Calculated properties

Calculations on the reaction InMe3 → InMe2* + Me* (dissociative adsorption) on bare GaN(10-10) (A_cell = 0.99 nm²) with HSE06-D3(BJ)//r²SCAN+rVV10 yield a calculated gap between the highest occupied and lowest unoccupied levels of the unreacted thin slab (surface states included) of 2.82 eV, a vacuum-referenced highest occupied level of the unreacted slab of -6.30 eV, a lowest unoccupied energy level of the starting slab with respect to vacuum of -3.49 eV and a calculated HOMO–LUMO gap of the thin slab with adsorbed reaction products (including surface states) of 2.85 eV.
Calculations on the reaction Al-O-H* + ZrCl4 → Al-O-ZrCl3* + HCl (next cycle's ligand exchange; following O-H* + AlMe3 → O-AlMe2* + CH4 and then O-AlMe2* + H2O → O-AlMe(OH)* + CH4 and then O-AlMe(OH)* + H2O → O-Al(OH)2* + CH4; the grafted Al is bonded to one O and one OH of the surface) on α-cristobalite SiO2(101) with 4.9 single silanols per nm² (1.63 nm² cell) with r²SCAN+rVV10 (remark: the starting surface has a lower form) yield a calculated gap between the highest occupied and lowest unoccupied levels of the unreacted thin slab (surface states included) of 6.17 eV, a calculated electronic gap of the thin slab model with its surface states in the TS structure of 4.59 eV and a calculated final-state band gap E_g of the thin slab (with surface states, without any gas-phase product) of 4.85 eV.